Within PBEsol, HfSi₂C₃ (I4̄m2, #119) is found to have a volume per atom of 12 Å^3/atom.